BEEF-vdW predicts that LaPtSbO₆ (space group P3̄1m, #162) has a volume of 15 Å³ per atom.
r²SCAN+D3(BJ) gives HfPt₂S₂Se₄ (space group P3m1, #156) a volume of 22 Å³ per atom.